Simulation summary

Task: estimate the RPBE//r2SCAN+rVV10 result for the reaction Cl(g) → Cl(surface) on bare Al(111) following chlorine adsorption, 7.3 × 10¹⁴ cm⁻² Cl added (0.83 nm² supercell) (remark: r2SCAN+rVV10 missed its lab check; a rebuilt layer, which a real surface needn't reach).
Answer: avg. reaction energy, zero to current coverage -3.19 eV

Q: What does r2SCAN+rVV10 give for Zr in place of Hf at the 180° domain wall on (010) in polar orthorhombic (Pca21) Hf0.5Zr0.5O2 (with the tetragonal pattern kept and the polar layers in register, cations ordered in planes that alternate along c, charge 0, defect at (0, 0, 0) of the non-polar parent's cell, one defect per 53 Å² of wall) (remark: not checked against measurements)?
A: The domain-wall binding energy of the defect (positive = bound) is 0.024 eV and the abs(ΔE) between the two domains is 0.000 eV.

Task: estimate the HSE06 result for an O vacancy near the interface in HfO₂/SiO₂/Si(001) (2.1 Å into the amorphous SiO2 from interface 3, the second interface of SiO2 with HfO2, total charge 0, reaction: Si-Si + H2 → Si-H + H-Si) (remark: one path at one site in one model; may include a change elsewhere in the stack; not checked against measurements).
Answer: relative energy of the initial state (zero: separated neutral site and H₂ gas molecule) -0.43 eV, ΔETS vs. neutral site + H₂(g) 1.48 eV and final-state energy relative to the isolated neutral site and gas-phase H₂ -2.01 eV

Task: estimate the r²SCAN result for a freestanding 0.7-nm-thick (110)-oriented thin film of AlTi [P4/mmm, #123] (indices of the four-atom cell, 5 atomic layers, both faces Al-terminated, 300 K, current along [001]) (remark: not checked against measurements; magnetic here, unlike the bulk, perhaps spuriously; functionals differ widely on its moments).
Answer: width-normalised Sharvin conductance GSh/W 4.43 G₀/nm, ballistic conductance per unit area 0.488 ×10¹⁵ S/m², area-normalized ballistic conductance relative to bulk 0.686, conductivity relative to bulk at the same constant relaxation time 0.572 and majority-spin ballistic conductance fraction G_maj/(G_maj + G_min) 45 %

Task: estimate the harmonic transition-state theory on optB88-vdW//rev-vdW-DF2 result for the reaction Mo(NH2)Br* → MoBr* + NH2* on Mo/N-terminated β-Mo2N(001) (remark: the same calculation in rev-vdW-DF2 missed its lab check on barriers; the program warned about an electronic state).
Answer: log10(k1/s⁻¹), forward step, T = 200 °C 1.1, log10(k1/s⁻¹), forward step, T = 300 °C 3.2, log10(k1/s⁻¹), forward step, T = 400 °C 4.7 and common logarithm of the rate constant of the back reaction in s⁻¹ per site, at 300 °C and unit coverages 9.2

Task: estimate the rev-vdW-DF2 result for the band of the up-and-down vibration of H bonded to three Ru (one mode per cell) at the reacting site after the step EtSH → SEt* + H* (EtSH dissociates at a bond to H) on pristine Ru(0001) slab (1.0 nm² surface cell) (remark: not checked against measurements; the product may have lower forms).
Answer: absolute IR intensity A per cell (E-field perpendicular to the surface) 0.0 km/mol

Q: What does r2SCAN on r2SCAN+rVV10 geometries give for reacted GeH4 (split into GeH (on Rh) and 3 × H (on Rh)) on pristine rhodium (111) substrate (adsorbate coverage of 1.01 per nm²) (remark: other products may be lower)?
A: The work function of the adsorbate-covered surface is 4.89 eV.

Task: estimate the r2SCAN+rVV10 with PBEsol's Born charges and ε∞ result for TiO₂ (anatase, 16 f.u.) with Ti partially replaced by 1 Ga and 1 Ta (lowest arrangement found, stress-free, space group Pmm2, the ideal anatase cell's axes a ≤ b, single domain at 0 K and fixed strain) (remark: this method missed its lab check).
Answer: dielectric constant along a between fields of ±1 MV/cm 52.7, a-axis polarisation induced by a field of 1 MV/cm 4.58 μC cm⁻² and ESD at 1 MV/cm along a 2.28 J/cm³

Q: What does HISS give for an O vacancy near the interface of orthorhombic Hf0.5Zr0.5O2(100) on amorphous SiO2 (1.8 Å into the orthorhombic Hf0.5Zr0.5O2 from interface 2, at a site bonded to 1 Hf + 2 Zr) (remark: one site in one model; a metastable level in HSE06; the same calculation in HSE06 missed its lab check)?
A: The CTL (0/-1) relative to the o-Hf₀.₅Zr₀.₅O₂ VBM is 5.80 eV and the CTL (-1/-2) relative to the o-Hf₀.₅Zr₀.₅O₂ VBM is 5.73 eV.

Task: estimate the PBEsol result for the band of the Si-H stretch of SiH bonded to Ge and two Si (one mode per cell) at the reacting site after the step GeH4(g) → GeH3* + H* (at the two atoms of one dimer (bare Si and bare Si)) on clean Si0.75Ge0.25(001)-2×1 (2.4 nm² surface cell) (remark: not checked against measurements; the product may have lower forms; rough, from few k-points).
Answer: in-plane infrared intensity Ix + Iy per cell 19 km/mol

Task: estimate the detailed balance with unit sticking on rev-vdW-DF2 result for CH₂CCHCCH(ads) on Mo(111) (remark: this method missed its lab check on binding energies).
Answer: log10 k_des (s⁻¹) at 200 °C -36.7, log10 k_des (s⁻¹) at 300 °C -26.7 and log10 k_des (s⁻¹) at 400 °C -19.8

Q: What does r2SCAN+rVV10 give for the reaction O-H* + SiMe3(NMe2) → O-SiMe3* + HNMe2 (SiMe3(NMe2) = (dimethylamino)trimethylsilane) on ZnO(0001) (wurtzite, hydroxylated, bridging OH 5.6/nm²) (surface cell area 1.08 nm²) (remark: the polar slab has an unscreened field)?
A: The length of the Si-O bond created by the reaction, measured in the product is 1.61 Å.

Task: estimate the RPBE result for the Σ35 (513)[11-2] symmetric tilt grain boundary in rock-salt HfN (remark: not checked against measurements).
Answer: work of separation, W_sep 2.25 J/m2

Task: estimate the scalar-relativistic r2SCAN result for the S + Cr system (two neutral atoms in free space) (state: lowest found, energy reference: free atoms) (remark: not checked against measurements).
Answer: potential energy of interaction with the atoms 0.2 Å apart 7416.2 eV, potential energy of interaction with the atoms 0.25 Å apart 4752.2 eV, potential energy of interaction with the atoms 0.3 Å apart 3122.0 eV, potential energy of interaction with the atoms 0.35 Å apart 2121.6 eV, potential energy of interaction with the atoms 0.4 Å apart 1497.4 eV and potential energy of interaction with the atoms 0.45 Å apart 1084.3 eV

Task: estimate the HSE06-D3(BJ)//r2SCAN+rVV10 result for the etch step (*Si)2(*SiH)Si(OH) + HCl(g) → (*Si)2(*SiH)SiCl + H2O(g) (HCl replacing OH) on Si(100)-(2×1), with one OH and one H on each dimer, and every OH on the same side of the row (1.18 nm² cell) (remark: not checked against measurements).
Answer: adsorption energy before reaction (negative if bound) -0.52 eV, ΔEr from isolated reactants to desorbed products -0.29 eV, energy of reaction from the isolated reactants to the adsorbed products, without desorption -0.73 eV and energy of the desorbed gaseous product relative to its adsorbed state 0.43 eV

Task: estimate the transition-state theory on r2SCAN+rVV10 result for one HF molecule in FSG dielectric (SiOF) with [F] = 7 at.% (Si₃₆F₈O₆₈) (closest guest–host pair H···O at 2.19 Å, in one cell's bottleneck centred 2.65 Å from the nearest atom of the glass without the guest) (remark: not checked against measurements; the glass is a bond-switching model; the gas only turns or shifts at the saddle; uncertain by an order of magnitude or more; a real film may be far more permeable).
Answer: log₁₀[P/(mol m⁻¹ s⁻¹ Pa⁻¹)] (that cell, dilute gas, 200 °C) -11.7, log₁₀[P/(mol m⁻¹ s⁻¹ Pa⁻¹)] (that cell, dilute gas, 400 °C) -12.3 and log₁₀[P/(mol m⁻¹ s⁻¹ Pa⁻¹)] (that cell, dilute gas, 900 °C) -12.8

Q: What does PBE0-D3(BJ)//ωB97X-D3(BJ) give for the gas-phase ion-pair formation e⁻ + ScI2(OH) → ScI2⁺ + OH⁻ + e⁻ (remark: not checked against measurements)?
A: The thermochemical onset at 0 K is 10.70 eV.

Q: What does r2SCAN+rVV10//rev-vdW-DF2 give for Al(C₂H₅)₂(ads) → Al(C₂H₅)(ads) + C₂H₅(ads) on mixed-terminated (Al/Sc) Al₃Sc(111) (remark: this method puts whole depositions too far uphill)?
A: The reaction energy with each species adsorbed separately is -0.10 eV.

Q: What does PBEsol (partly with r2SCAN force constants) + T-matrix and Boltzmann transport give for a fluorine-for-oxygen substitution (FO) in GaInZnO₄ [R3m, #160] (orientationally averaged, ordered configuration, Ga1Zn3-coordinated O site, defect charge +1, 1×10²⁰ defects per cm³, scattering by free carriers not included) (remark: the same calculation in r2SCAN missed its lab check on dopants that give free carriers; the defect's scattering is probably a little low; the real, disordered material conducts heat much less well)?
A: The 300 K lattice thermal conductivity with phonon MFPs boundary-limited to 20 nm is 4.96 W/(m K), the 300 K lattice thermal conductivity with phonon MFPs boundary-limited to 100 nm is 8.44 W/(m K) and the 300 K lattice thermal conductivity with phonon MFPs boundary-limited to 1000 nm is 14.1 W/(m K).

Q: What does harmonic transition-state theory on rev-vdW-DF2 give for the reaction CH3OH* → CH2OH* + H* on Al/Rh-terminated RhAl(110) (remark: this method missed its lab check on barriers)?
A: The log10(k1/s⁻¹), forward step, T = 200 °C is 3.9, the log10(k1/s⁻¹), forward step, T = 300 °C is 5.3, the log10(k1/s⁻¹), forward step, T = 400 °C is 6.2, the common logarithm of the rate constant of the back reaction in s⁻¹ per site, at 300 °C and unit coverages is 5.3 and the log10 γ at 300 °C, γ = reaction probability per gas-surface collision is -5.0.

Task: estimate the r2SCAN-D4//ωB97X-D3(BJ) result for the pre-reaction complex of the gas-phase protolysis Ga(C₂H₅)₃ + HCOOH → Ga(C₂H₅)₂(HCOO) + C₂H₆ (singlet spin state) (remark: not checked against measurements).
Answer: relative enthalpy at 298 K (vs. separated reactants) -55.7 kJ/mol

Task: estimate the r2SCAN+rVV10 result for RuO₄ on θ = 0.25 ML O (fcc hollows, 2×2) on Ir(111) (not dissociated, surface concentration 0.98E14 cm-2) (remark: a bond of the surface opens).
Answer: d_min(O_ads-Ir_surf) 1.96 Å and largest change in Ru–O bond distance upon adsorption 0.155 Å

Task: estimate the binary-encounter-Bethe (BEB) theory on Hartree-Fock orbitals with an ωB97M-V threshold result for gaseous SrCp2 (name: bis(cyclopentadienyl)strontium) (remark: not checked against measurements).
Answer: total electron-impact ionization cross section at 10 eV 1.64 Å², total electron-impact ionization cross section at 12 eV 3.42 Å², total electron-impact ionization cross section at 15 eV 6.09 Å², total electron-impact ionization cross section at 20 eV 11.3 Å², total electron-impact ionization cross section at 30 eV 18.9 Å² and total electron-impact ionization cross section at 50 eV 24.7 Å²

Q: What does LDA on r2SCAN+rVV10 geometries give for a free-standing (110) film of 6 cation layers cut from tetragonal (P42/nmc) Hf0.5Zr0.5O2 (indexed on a 3.6 × 3.6 × 5.2 Å cell, Hf and Zr in alternate planes, with 2 NH3 taken up on each face per 26 Å² cell) (remark: not checked against measurements; it may have no barrier to the lower form; only metastable)?
A: The E_surf (mean of both faces, relative to the crystal and free NH3 at 0 K) is 0.5 J/m2, the energy with respect to the bulk monoclinic (P21/c) phase and isolated NH₃ at 0 K is 219.5 meV per cation and the average adsorption energy E_ads per NH₃ molecule, referenced to the clean slab (negative if favourable) is -1.387 eV.

Task: estimate the LAK on r2SCAN geometries result for a Zn atom (bonded to 4 O; 2.62 Å from the defect) at interstitial H (charge -1; as a hydroxyl; nearest metals In at 2.4 Å, In at 2.6 Å, Zn at 2.6 Å, In at 2.6 Å and In at 3.3 Å) in a-InGaZnO (In:Ga:Zn = 2:1:1) (remark: such values missed their lab check; a learned potential made the glass; it may ionize in a larger cell; metals trap two of the electrons, and in HSE06 such forms are almost never as stable as charge +1; the sign means little, as η is near 1).
Answer: C_Q(⁶⁷Zn) -17.1 MHz

Q: What does PBE0-D3(BJ)/SMD//B3LYP-D4 give for the NH₃-promoted aqueous-phase hydrolysis of the Si-O linkage in the Si(OH)₃-OSi(OH)₃ cluster representing SiO₂ (3 additional explicit water molecules, 1 M etchant, associative mechanism) (remark: this method missed its lab check)?
A: The overall free-energy barrier ΔG‡ (25 °C, largest climb from the reactants or any earlier minimum) is 61.0 kJ/mol and the lg(k/s⁻¹) per bond from Eyring theory at 25 °C and c(etchant) = 1 mol/L is 2.1.

Task: estimate the r²SCAN result for Ag on Si's site in Si2ON2 [Cmc21] (remark: the spin is unsure).
Answer: μ_Ag in the PAW sphere at defect charge state q = 0 0.15 Bohr magnetons and μ_Ag in the PAW sphere at defect charge state q = -2 0.40 Bohr magnetons

Task: estimate the harmonic transition-state theory on r2SCAN+rVV10//rev-vdW-DF2 result for AlH₃I* → AlH₃* + I* on Cu(111) (remark: the same calculation in rev-vdW-DF2 missed its lab check on barriers; a bond is so stretched that an adsorbate may be little more than its pieces).
Answer: log10(k1/s⁻¹), forward step, T = 200 °C 11.0, log10(k1/s⁻¹), forward step, T = 300 °C 11.3 and log10(k1/s⁻¹), forward step, T = 400 °C 11.5

Q: What does HSE06 give for an O dangling bond (backed by one Si) with added CH3 near the interface of SiO2 on Si(001) (4.0 Å from interface 1 on the amorphous SiO₂ side) (remark: one site in one model)?
A: The net spin moment, q = 0 is 0.00 Bohr magnetons.

Task: estimate the harmonic transition-state theory on r2SCAN+rVV10//rev-vdW-DF2 result for the decomposition of chemisorbed or physisorbed SiH₃F to surface-bound SiH₂F and H on Ni/Si-terminated NiSi(111) (remark: the same calculation in rev-vdW-DF2 missed its lab check on barriers; no saddle was found on the path).
Answer: log10(k1/s⁻¹), forward step, T = 200 °C 11.4, log10(k1/s⁻¹), forward step, T = 300 °C 11.7, log10(k1/s⁻¹), forward step, T = 400 °C 11.8, common logarithm of the rate constant of the back reaction in s⁻¹ per site, at 300 °C and unit coverages 0.4 and log10 γ at 300 °C, γ = reaction probability per gas-surface collision -0.7

Task: estimate the r²SCAN result for the 13 O atoms (those within 4 Å of the defect) at an O vacancy holding one H (charge +1; as H on metal; the missing O was bonded to 3 In and 1 Zn; nearest metals Zn at 1.7 Å, In at 2.2 Å, In at 2.5 Å, In at 2.6 Å and In at 3.4 Å) in a-InGaZnO (In:Ga:Zn = 3:1:2) (remark: not checked against measurements; a learned potential made the glass; includes a lasting rearrangement of the glass; without the cell's charged background, about 0.2 eV higher per unit of positive charge).
Answer: mean initial-state chemical shift in O 1s binding energy with respect to the same sites in the defect-free host 0.07 eV

Q: What does r2SCAN-D4//ωB97X-D3(BJ) give for gaseous SiMe2(CF3) (name: dimethyl(trifluoromethyl)silicon) (remark: this method's mean absolute error is over its lab check's limit)?
A: The adiabatic electron affinity is 1.53 eV.